Simulation summary

We ran DFT (r2SCAN) on the recoil ejection of GeCl from the surface of initially bare Ge(100), with buckled dimers (p(2×2)), then modified (added Cl: 3.1 per nm²) (kick along the outward normal to the group GeCl as a whole, which has 3 Ge-Ge bonds to the surface and whose Ge lies 2.03 Å below the highest atom, 1.28 nm² cell at 0 K) and found that its mean length of the Ge-Ge bonds anchoring it to the surface, before the kick is 2.48 Å, its r(Ge–Cl) within the group, before the kick is 2.17 Å and its summed Bader atomic charges of the moiety before the momentum kick is -0.05 e.
We ran harmonic transition-state theory on RPBE//rev-vdW-DF2 on the reaction AlFI2* → AlI2* + F* on Al-terminated D023-ZrAl3(110) and found that its log10(k1/s⁻¹), forward step, T = 200 °C is 8.9, its log10(k1/s⁻¹), forward step, T = 300 °C is 9.7, its log10(k1/s⁻¹), forward step, T = 400 °C is 10.2, its log10(k_rev/s⁻¹) at 300 °C, per site at unit coverages is 10.6 and its log₁₀ of the surface reaction probability per collision from the gas phase at 300 °C is 0.0.
When the ligand transfer F* + AlH(CH3)2 → H* + AlF(CH3)2, which hands H to a top Si atom (originally bonded to 3 O and 1 F) on α-cristobalite SiO2(101) slab with a surface concentration of 4.9 F atoms per nm² (surface area of 1.63 nm² per cell) is calculated with rev-vdW-DF2//r2SCAN+rVV10 (remark: not checked against measurements), the energy of adsorption before the reaction step (negative if bound) is -0.42 eV, the ΔE_rxn (separated reactants → separated products) is -0.57 eV, the reaction energy from the separated reactants to the adsorbed products, before desorption is -0.97 eV and the energy change on desorption of the gaseous product is 0.40 eV.
We ran r2SCAN+rVV10 on Pd3 cluster adsorbed on clean RuO2(110) (best structure from the search, no reaction with the substrate) (remark: this method missed its lab check; the slab's magnetism may be an artefact; a cluster changed between flat and heaped in this method) and found that its Eb = [n E_adatom/slab − E_cluster/slab − (n − 1) E_slab]/n is 0.55 eV, its single-atom removal energy, referenced to an isolated adatom on the surface is 1.04 eV and its binding energy per atom relative to free atoms (positive = bound) is 3.16 eV.
When a surface Hf atom (bonded to 4 O and 2 F, and to O of the adsorbate; 1.1 Å below the adsorbate-free surface's top heavy atom) beside adsorbed atomic O on fluorine-terminated m-HfO2(001) with a bridging F density of 7.6 nm⁻² (coverage = 0.95/nm2) is calculated with PBEsol ΔSCF on r2SCAN+rVV10 geometries (remark: its lab check passed, but had no case like this; one of several forms of this termination; the surface is metastable, as it has a lower form; less sure for a transition metal in a compound), the Hf 4f7/2 relative binding energy (substrate line set to zero) is 0.47 eV.
When polar orthorhombic (Pca21) HfO2 with Gd on 12.5% of the cation sites and compensating vacancies on 3.12% of the O sites ((001) film at -2% biaxial strain, one quasi-random Hf28Gd4O62 cell, uniform polarization reversal with the polar and spacer layers swapping roles) is calculated with DFT (PBEsol) (remark: not checked against measurements; includes an atom's hop to another site), the switching barrier Eb is 50.6 meV per formula unit, the ΔE(reversed − initial), same dopant site occupancy is 45.1 meV per formula unit and the spontaneous polarisation along c, taken as half the switched charge is 46.2 μC/cm².
We ran rev-vdW-DF2 on TiCp2 adsorbed on Si-terminated TiSi(210) (axes b < c < a) (remark: this method missed its lab check; the surface itself rearranges) and found that its formation energy w.r.t. Ti(s) + CH4(g) + H2(g) is 8.99 eV.
When the etch step (*N)(*O)2Si(NH2) + HF(g) → (*N)(*O)2SiF + NH3(g) (HF replacing NH2, with a neighbouring group of the surface as the proton's relay) on amorphous Si2N2O with NH2, OH and NH surface densities of 1.7, 3.4 and 3.4 nm⁻², respectively (at the Si atom initially bonded to two O (1.63, 1.64 Å) and two N (1.71, 1.72 Å), 1.71 Å bond cleaved, 1.18 nm² surface cell) is calculated with HSE06-D3(BJ)//r2SCAN+rVV10 (remark: not checked against measurements; one patch of a glass that a learned potential made; one site of one small amorphous model; the surface is metastable, as it has a lower form), the energy change on adsorption of the intact reactant (negative if bound) is -0.92 eV.
When an Y-on-Al substitution complexed with a vacancy on the N sublattice in wurtzite AlN (charge 0, spin 1/2, about Cs symmetry, nucleus: N with 4 Al at 1.87 to 1.90 Å, 3.68 Å from the atom with the most spin, mean of 2 alike) is calculated with PBEsol on HSE06 geometries (remark: the sign means little, as η is near 1), the CQ(¹⁴N) is -0.13 MHz.
When the reaction MoH2(EtCp)2* + O* → MoH2(cyclo[C(CH2CH2)CHCHCHCH])(EtCp)* + OH* on Mo(110) precovered with 9.1 O per nm² (in-plane cell area 1.75 nm²) is calculated with rev-vdW-DF2, the d(C–H) at the transition state for the bond being cleaved is 1.48 Å, the r(H···O) of the newly forming bond in the transition structure is 1.20 Å, the magnitude of the imaginary vibrational wavenumber at the saddle point, slab kept rigid is 1365 cm-1, the net Bader charge of the adsorbate at the transition state is -1.63 e and the zero-point energy correction to the forward activation energy is -0.13 eV.
We ran LAK on r2SCAN geometries on the 30 In atoms in non-crystalline In–Ga–Zn oxide with [In]:[Ga]:[Zn] = 5:1:6 (sample 7, generated by quenching, no defect introduced) (remark: such values missed their lab check, which had only other elements; a learned potential made the glass) and found that its average magnitude of the ¹¹⁵In quadrupole coupling constant C_Q over all In atoms is 191 MHz, its ⟨abs(C_Q)⟩ of ¹¹⁵In over the 15 sites with 5 In–O bonds each is 208 MHz and its ⟨abs(C_Q)⟩ of ¹¹⁵In over the 13 sites with 6 In–O bonds each is 169 MHz.
When an In-on-Ta substitution in TaN (P-62m) (most stable of the symmetry-inequivalent sites) is calculated with DFT (r2SCAN) (remark: not checked against measurements; may not be converged with the cell's size), the solution energy of In relative to bulk In and bulk Ta is 4.07 eV.
When a surface Al atom (bonded to 3 O, and to C of the adsorbate; 0.3 Å below the adsorbate-free surface's top heavy atom) beside intact adsorbed CO on bare a-Al2O3 (coverage = 0.90/nm2) is calculated with PBEsol ΔSCF on r2SCAN+rVV10 geometries (remark: one small patch, and a learned potential made the glass; its calibration, in a metal, may not carry over), the EB(Al 2p3/2) (adsorbate-free surface E_vac = 0, calibrated to one experimental line) is 79.59 eV.
We ran DFT (r2SCAN) on a Ga atom (bonded to 5 O; 2.44 Å from the defect) at interstitial H (charge +1; as a hydroxyl; nearest metals Ga at 2.3 Å, Ga at 2.4 Å, Ga at 2.7 Å, Ga at 2.9 Å and Ga at 3.0 Å) in a-GaZnO (Ga:Zn = 5:1) (remark: not checked against measurements; a learned potential made the glass; without the cell's charged background, about 0.2 eV higher per unit of positive charge; with the core hole its sign may differ) and found that its Ga 1s XPS binding energy shift (initial-state approximation) referenced to the mean of all Ga sites in the defect-free film is 0.12 eV and its defect-induced initial-state shift in the Ga 1s binding energy of the same atom is 0.30 eV.
We ran HISS on substitutional In complexed with substitutional In in diamond cubic Si (Fd-3m) (net magnetization 0 μB (q = 0), 1 μB (q = -1)) and found that its configuration coordinate displacement ΔQ for the 0/-1 transition is 2.31 amu^½ Å and its largest atomic displacement between the 0 and -1 charge states is 0.14 Å.
When monoclinic (P21/c) HfO2 with Mg on 3.12% of the cation sites and Mo on 3.12% of the cation sites (stress-free, one quasi-random Hf30MgMoO64 cell) is calculated with DFT (r2SCAN) (remark: not checked against measurements), the one third of the trace of the optical dielectric tensor is 4.65.
When Si3H8* → SiH3SiHSiH3* + H*, Co/Si-terminated CoSi(100), 2.6 acac nm⁻² precoverage (1.56 nm² cell, acac: acetylacetonate) is calculated with optB88-vdW//rev-vdW-DF2 (remark: the same calculation in rev-vdW-DF2 missed its lab check on clean surfaces' barriers), the transition-state energy relative to the separately adsorbed products is 0.17 eV and the saddle-point energy with respect to the gaseous reactant is -1.14 eV.
When Al(CH3)2(Cp)(ads) → Al(CH3)2(ads) + Cp(ads) on IrAl(110) with Al/Ir termination is calculated with harmonic transition-state theory on optB88-vdW//rev-vdW-DF2 (remark: the same calculation in rev-vdW-DF2 missed its lab check on barriers; an adsorbate's ring lies on the surface, and has nearly left its metal), the log10(k1/s⁻¹), forward step, T = 200 °C is 8.3, the log10(k1/s⁻¹), forward step, T = 300 °C is 9.3 and the log10(k1/s⁻¹), forward step, T = 400 °C is 9.9.
When the vapor-phase conversion of AlH(CH3)2 and SnCl4 into AlH(CH3)Cl and Sn(CH3)Cl3 by exchange of ligands is calculated with ωB97M-V//ωB97X-D3(BJ) (remark: not checked against measurements), the H(products) − H(reactants) at 298 K is -101.1 kJ mol⁻¹, the ΔGr at 1 bar and 100 °C is -106.1 kJ mol⁻¹, the ΔGr at 1 bar and 200 °C is -107.5 kJ mol⁻¹, the ΔGr at 1 bar and 300 °C is -108.9 kJ mol⁻¹ and the ΔGr at 1 bar and 400 °C is -110.3 kJ mol⁻¹.
We ran harmonic transition-state theory on rev-vdW-DF2 on the reaction Al(iPr-amd)I* → Al(iPr-amd)* + I* on Al-terminated Ni2Al3(10-11) (iPr-amd: N,N'-diisopropylacetamidinate) (remark: this method missed its lab check on barriers) and found that its log10(k1/s⁻¹), forward step, T = 200 °C is 10.0, its log10(k1/s⁻¹), forward step, T = 300 °C is 11.0, its log10(k1/s⁻¹), forward step, T = 400 °C is 11.8 and its log10(k_rev/s⁻¹) at 300 °C, per site at unit coverages is 10.1.
When the gas-phase oxidative addition RhCp(CO) + GeH4 → RhH(GeH3)Cp(CO) is calculated with PW6B95-D3(BJ)//ωB97X-D3(BJ) (remark: the same calculation in ωB97M-V missed its lab check on transition metals' reaction enthalpies), the H(products) − H(reactants) at 298 K is -194.7 kJ mol⁻¹.
When Ti migration along a Σ3 [1-10](112) symmetric tilt boundary of bcc-W is calculated with RPBE (remark: the same calculation in r2SCAN missed its lab check), the relative energy of substitutional Ti, referenced to the most stable Ti state there is 0.00 eV and the relative stability of the Ti_W–V_W pair (energy above the most stable Ti state there) is 2.82 eV.
We ran rev-vdW-DF2 on AlCl3 adsorbed on the F-precovered (11.9 nm⁻²), Al/Rh-terminated RhAl(110) surface (in-plane cell area 1.01 nm²) (remark: the surface itself rearranges; the layer rearranges into a lower form than its reference; an adsorbed state may be short-lived; it may split as it lands; may include a further rebuilding of the surface) and found that its net QTAIM charge on the adsorbate is 0.29 e, its ΔΦ (after minus before adsorption) is -0.10 eV and its ω_max of the adsorbate (harmonic) is 550 cm-1.
When an In atom (bonded to 6 O at 2.08 to 2.38 Å) in a-InGaO (In:Ga = 2:1) (sample 7, generated by quenching, no defect introduced) is calculated with r2SCAN with semicore states (remark: such values missed their lab check, which had only other elements; a learned potential made the glass), the ¹¹⁵In quadrupolar coupling constant C_Q is 287 MHz.
When the elementary step SiH3CH3* → SiH2CH3* + H* on the Si termination of tetragonal MoSi2(112) at 12.1 nm⁻² O precoverage (in-plane cell area 1.24 nm²) is calculated with RPBE//rev-vdW-DF2 (remark: the layer has a lower arrangement that the search missed; the surface itself rearranges; may include a further rebuilding of the surface), the saddle-point energy with respect to the gaseous reactant is 1.44 eV.
We ran HSE06 on r2SCAN geometries on Si substituting for Ga at the Ga core of an intrinsic (vacancy-type) Frank partial in GaAs (F-43m) ((111) stacking fault bounded by a 1/3⟨111⟩ partial running along ⟨110⟩, minimum-energy core found, linear defect density 1 per 16.0 Å) (remark: the same calculation in r2SCAN missed its lab check in Si; includes the potential of a charged line, which depends on the cell) and found that its defect–dislocation interaction energy at defect charge q = +1, with attraction counted as positive is 0.56 eV.
When the reaction SiH3Cl* → SiH2Cl* + H* on Si-terminated TaSi2(10-12) precovered with 3.9 N(CH3)2 per nm² (in-plane cell area 1.53 nm²) is calculated with r2SCAN+rVV10//rev-vdW-DF2 (remark: not checked against measurements; a pose with a barely broken bond is lower; an adsorbed state may be short-lived; the surface itself rearranges; the layer rearranges into a higher form than its reference, and a lower one may exist), the ΔE of reaction with adsorbates at infinite separation is -0.52 eV.
We ran rev-vdW-DF2 on the dissociation of adsorbed Ru(CH2CHCHCH2)(CO)3 into adsorbed Ru(CH2CHCHCH)(CO)3 and H on CO-precovered Ru(0001) (7.5 CO per nm²) (in-plane cell area 1.59 nm²) and found that its d(C–H) at the transition state for the bond being cleaved is 1.66 Å, its magnitude of the imaginary vibrational wavenumber at the saddle point, slab kept rigid is 701 cm-1, its net Bader charge of the adsorbate at the transition state is -0.81 e and its zero-point energy correction to the forward activation energy is -0.19 eV.
When Ga migration by the vacancy mechanism in TiC (Fm-3m) (on C's site, paired with a vacancy of C) is calculated with DFT (r2SCAN), the magnetic moment of Ga in the lowest-energy state is 0 Bohr magnetons, the relaxation volume in the lowest-energy state is 12.5 Å³, the d_min(Ga-Ti) in the lowest-energy configuration is 2.38 Å and the d_min(Ga-C) in the lowest-energy configuration is 3.06 Å.
When *CH3CCH → *CH3CC + *H on NiAl(100) (Al-terminated) is calculated with harmonic transition-state theory on r2SCAN+rVV10//rev-vdW-DF2 (remark: the same calculation in rev-vdW-DF2 missed its lab check on barriers), the log10(k1/s⁻¹), forward step, T = 200 °C is 1.9, the log10(k1/s⁻¹), forward step, T = 300 °C is 3.9, the log10(k1/s⁻¹), forward step, T = 400 °C is 5.3, the log10(k_rev/s⁻¹) at 300 °C, per site at unit coverages is 5.5 and the log₁₀ of the surface reaction probability per collision from the gas phase at 300 °C is 0.0.
We ran PBEsol on HSE06 geometries on a Fe-on-Ga substitution complexed with a Si-on-Ga substitution in α-GaN (charge +1, spin 5/2, about C1 symmetry, nucleus: Ga with 4 N at 1.94 to 1.96 Å, 3.19 Å from the atom with the most spin) (remark: the isotropic part lacks core polarization) and found that its Fermi contact term for ⁶⁹Ga is 10.1 MHz and its ⁶⁹Ga anisotropic hyperfine parameter b (A∥ = a + 2b) is 1.34 MHz.
We ran HSE06+D3(BJ) on substitutional Hf on the Mo site near the interface of amorphous HfO2 on monolayer MoS2 (3.0 Å into monolayer MoS2 from interface 2, site bonded to 6 S) (remark: one site in one model; a broken-symmetry spin state) and found that its ε_vert(+1 → 0) − E_VBM(monolayer MoS2) is 0.30 eV, its Franck-Condon shift in the final state of the +1 → 0 charge transition is 0.15 eV, its ε_vert(0 → +1) − E_VBM(monolayer MoS2) is -0.05 eV, its Franck-Condon shift in the final state of the 0 → +1 charge transition is 0.20 eV and its configuration coordinate displacement ΔQ for the +1/0 transition is 1.1 amu^½ Å.